First-principles data

r²SCAN predicts that the (011) surface of Zn2SiO4 [Pbca] (ending in SiO over O, from the bulk band edges) has an ionisation energy of 7.46 eV.